Calculated properties

Calculations on Ir on Si's site in Si2ON2 [Cmc21] with HSE yield a ZPL energy for electron capture by the 0 charge state of 3.30 eV, a lattice reorganization energy λ (e⁻ capture, initial q = 0) of 1.04 eV, an average phonon energy for electron capture in charge state 0 of 84 meV, a classical barrier for nonradiative electron capture in the 0 charge state of 1.23 eV, an emission peak energy for radiative electron capture in charge state 0 of 2.26 eV and a free-to-bound emission linewidth at 300 K (electron capture in charge state 0) of 0.72 eV.
Calculations on an In atom (bonded to 5 O at 2.06 to 2.16 Å) (the lower in coupling of 2 such) in amorphous indium-gallium oxide (3:1 In:Ga) (no defects, quench #7) with r²SCAN (remark: such values missed their lab check, which had only other elements; a learned potential made the glass) yield a ¹¹⁵In NMR quadrupolar coupling parameter C_Q of 180 MHz and an asymmetry η<sub>Q</sub> of the quadrupole coupling tensor of 0.69.
Calculations on an In atom (bonded to 6 O at 2.09 to 2.37 Å) in amorphous phase of In-Ga-Zn-O with 3:2:1 cation stoichiometry (no defects, quench #8) with r²SCAN (remark: such values missed their lab check, which had only other elements; a learned potential made the glass) yield a ¹¹⁵In NMR quadrupolar coupling parameter C_Q of -133 MHz and an asymmetry η<sub>Q</sub> of the quadrupole coupling tensor of 0.85.
With r²SCAN+rVV10 + harmonic transition-state theory on rescaled rev-vdW-DF2 geometries and vibrations, we obtain for bulkward diffusion of B at δ-Ni<sub>2</sub>Si(100) (Ni termination) (lattice parameters ordered b < a < c, 1.9 atoms nm⁻² B, B moving from its lowest-energy site at 0–2.15 Å depth to its lowest-energy site at 2.15–4.3 Å depth) (remark: not checked against measurements; a whole plane shifted sideways, so it may depend on the slab's size) a base-10 logarithm of the rate constant in s⁻¹ at 200 °C of -12.8, a base-10 logarithm of the rate constant in s⁻¹ at 300 °C of -8.3 and a base-10 logarithm of the rate constant in s⁻¹ at 400 °C of -5.2.
With binary-encounter-Bethe (BEB) theory on G0W0 levels//ωB97X-D3(BJ), we obtain for gaseous W(CO)4(SMe2) (name: tetracarbonyl(dimethyl sulfide)tungsten) (remark: not checked against measurements) a total electron ionization (EI) cross-section maximum of 29.3 Å² and an energy of the electron-impact ionisation cross-section maximum of 76 eV.
Calculations on gaseous Co(EtCp)H (name: (ethylcyclopentadienyl)hydridocobalt) with binary-encounter-Bethe (BEB) theory on G0W0 levels//ωB97X-D3(BJ) (remark: not checked against measurements) yield a total electron ionization cross section at 70 eV of 20.8 Å², a total electron ionization cross section at 100 eV of 20.6 Å², a total electron ionization cross section at 200 eV of 17.0 Å², a total electron ionization cross section at 500 eV of 10.4 Å² and a total electron ionization cross section at 1000 eV of 6.43 Å².
Calculations on a Nb dopant on an Al site (Nb<sub>Al</sub>) in hexagonal Ta<sub>2</sub>AlC [P6<sub>3</sub>/mmc, #194] with RPBE on r²SCAN geometries (remark: not checked against measurements) yield a Nb impurity formation energy, referenced to bulk Nb and bulk Al of 0.82 eV.
Calculations on I interstitial migration in cubic Mo [Im-3m, #229] (I adjacent to 8 Mo at the highest saddle of the three-dimensional diffusion path, with host Mo shifted out of lattice positions) with r²SCAN yield an I Bader charge of -0.53 e and an I Bader volume of 18.4 Å³.
Calculations on Ba on Hf's site next to interstitial H in monoclinic HfO2 [P21/c] (net spin 1 μB at charge 0 and 0 μB at charge -1, in a metastable form at charge -1) with DD-r²SCAN (remark: one charge is never the lowest (negative U); the host also self-traps holes; such barriers missed their lab check, and real ones can be far lower) yield a Marcus hole-capture barrier, q = -1 of 0.02 eV.
With RPBE on rescaled rev-vdW-DF2 geometries, we obtain for substitutional Ni on the Ti site 1.0 Å below the Si-terminated C49-TiSi<sub>2</sub>(021) surface (lattice parameters a < c < b) (remark: the same calculation in rev-vdW-DF2 missed its lab check on pure metals; the real surface would probably be partly covered by its own adatoms) an E<sub>f</sub>(Ni_Ti) referenced to solid Ti and FM bulk Ni of 1.16 eV and a seg. energy (ref. like site at depth 4.5 Å, negative favors this site) of -1.19 eV.
With HSE06 on r²SCAN geometries, we obtain for a Zn atom (bonded to 5 O at 2.00 to 2.37 Å) in amorphous In-Ga-Zn oxide (In:Ga:Zn = 2:1:3) (defect-free, quenched sample 7) (remark: such values missed their lab check; a learned potential made the glass) a ⁶⁷Zn quadrupolar coupling constant C_Q of -16.7 MHz.
Calculations on the vacancy–H complex (V<sub>Zn</sub>–H<sub>i</sub>) in wurtzite ZnO (M<sub>tot</sub> = 2 μ_B at q = +1, M<sub>tot</sub> = 1 μ_B at q = 0) with HISS (remark: this method missed its lab check) yield a trap level E<sub>t</sub> − E<sub>v</sub> (+/0) of 0.76 eV and a trap depth E<sub>c</sub> − E<sub>t</sub> (+/0) of 2.70 eV.
Calculations on a Zn atom (bonded to 4 O; 3.48 Å from the defect) at interstitial H (charge -1; as H on metal; nearest metals Zn at 1.6 Å, Zn at 1.8 Å, Zn at 2.9 Å, In at 3.3 Å and Ga at 3.5 Å) in amorphous phase of In-Ga-Zn-O with 1:2:1 cation stoichiometry with LAK on r²SCAN geometries (remark: such values missed their lab check; a learned potential made the glass; usually not the lowest form at this charge; includes a lasting rearrangement of the glass) yield a ⁶⁷Zn quadrupolar coupling constant C_Q of 21.8 MHz.
With rev-vdW-DF2, we obtain for the dissociation step Mo(HBr)NBr<sub>3</sub>(ad) → MoNBr<sub>3</sub>(ad) + HBr(ad) on β-Mo<sub>2</sub>N(001) with mixed Mo/N termination (remark: this method puts whole depositions too far uphill) a reaction energy for separately adsorbed reactants and products of -0.20 eV.
With LDA, we obtain for anatase TiO2 with 1 Mg for Ti and 1 W for Ti in 16 formula units (lowest arrangement found, stress-free, space group Pmm2) (remark: not checked against measurements) a calculated E<sub>gap</sub> of 2.16 eV.
With DD-r²SCAN, we obtain for the N–H complex (N<sub>O</sub>–H<sub>i</sub>) in monoclinic InGaZnO<sub>4</sub> [P2/m, #10] (cations ordered, O site, first shell of 2 Ga + 2 Zn with mean distance 2.03 Å, m<sub>tot</sub> = 1 μB at q = +3 and 0 μB at q = +2, metastable (not lowest-energy) state at q = +2) (remark: one charge is never the lowest (negative U); the pair isn't bound at some charges) a trap level E<sub>t</sub> − E<sub>v</sub> (3+/2+) of 1.55 eV and a trap depth E<sub>c</sub> − E<sub>t</sub> (3+/2+) of 2.53 eV.
Calculations on the etch step (*Ge)SiH2F → *GeF + SiH2(g) (SiH2 leaving) on Ge(111), with one H on each top Ge atom (1.25 nm² cell) with r²SCAN+rVV10 (remark: this method missed its lab check on desorption; other bonds change too) yield an energy of reaction to form the isolated products of 3.84 eV.
Calculations on RhCl(CO)$_2$* → RhCl(CO)* + CO* on Rh(211) precovered with 11.2 H atoms/nm² (1.07 nm² cell) with rev-vdW-DF2 (remark: this method missed its lab check on clean surfaces' barriers; the barrier may be too high, as the path starts above the reactants' lowest state) yield an E<sub>TS</sub> − E<sub>IS</sub>, with the adsorbed reactant as initial state of 0.30 eV and a change in apparent activation energy relative to the clean surface, both measured from the gas phase of 0.86 eV.
With transition-state theory on RPBE//r²SCAN+rVV10, we obtain for the etch step (*N)SiF3 + PF3(g) → *N(PF2) + SiF4(g) (PF3 breaking the last Si-N back bond; once the site has reacted with 2 HF) on β-Si<sub>3</sub>N<sub>4</sub>(0001) with NH<sub>2</sub> and NH coverages of 6.0 and 6.0 nm⁻² (lateral cell size: 1.50 nm²) (remark: r2SCAN+rVV10 missed its lab check on barriers) a log₁₀[r(1 Torr, 25 °C)/s⁻¹] for reaction from the gas phase (r per free site) of -41.3, a log₁₀[r(1 Torr, 250 °C)/s⁻¹] for reaction from the gas phase (r per free site) of -23.3 and a log₁₀[r(1 Torr, 600 °C)/s⁻¹] for reaction from the gas phase (r per free site) of -13.6.
With RPBE on r²SCAN geometries, we obtain for Ge on Si's site in Pd2Si [P-62m] (the lowest of the inequivalent sites) (remark: not checked against measurements) a Ge impurity formation energy, referenced to bulk Ge and bulk Si of 0.36 eV.
Calculations on an ordered monolayer of the phosphonic acid C12H27O3P (R-PO(OH)2 → RPO3* + H2, R = dodecyl) on bare (111)-oriented copper surface with BEEF-vdW on rev-vdW-DF2 geometries (remark: not checked against measurements; a small difference, which magnifies errors; at one density or more, the molecules pull a cation off the surface, and may etch it) yield a reaction energy ΔE<sub>r</sub> per molecule inserted into the monolayer (from 4.55 to 5.21 molecules/nm², negative if downhill) of 1.8 eV.
With LAK on r²SCAN geometries, we obtain for a Ga atom (bonded to 4 O; 3.30 Å from the defect) at an O vacancy (charge +2; the missing O was bonded to 1 In, 1 Ga and 1 Zn; nearest metals In at 2.1 Å, Ga at 2.1 Å, Zn at 2.4 Å, In at 3.2 Å and Ga at 3.3 Å) in amorphous phase of In-Ga-Zn-O with 3:1:1 cation stoichiometry (remark: such values missed their lab check; a learned potential made the glass) a ⁷¹Ga quadrupolar coupling constant C_Q of 14.7 MHz.
With r²SCAN, we obtain for a Pb dopant on an Y site (Pb<sub>Y</sub>) in rhombohedral YOF a number of unpaired electrons (q = +1) of 0.0, a number of unpaired electrons (q = 0) of 1 and a number of unpaired electrons (q = -1) of 0.0.
Calculations on the C–C complex (C<sub>Si</sub>–C<sub>Si</sub>) in β-SiC (ground-state configuration in each charge state) with HSE (remark: not checked against measurements) yield a change in defect formation energy at +1.5% volumetric strain under hydrostatic deformation, charge state +1, Fermi level at the VBM of 336 meV, an E<sub>f</sub>(ε) − E<sub>f</sub>(0) for charge state q = +1 with E<sub>F</sub> at the VBM, biaxial strain ε = +2% in the (001) plane, most favorable orientation of 634 meV, an E<sub>form</sub>(ε = -1%) − E<sub>form</sub>(ε = 0), uniaxial σ ∥ [110], q = +1, E<sub>F</sub> = E<sub>V</sub>, lowest-energy orientation of -155 meV and an E<sub>form</sub>(ε = +1%) − E<sub>form</sub>(ε = 0), uniaxial σ ∥ [110], q = +1, E<sub>F</sub> = E<sub>V</sub>, lowest-energy orientation of 103 meV.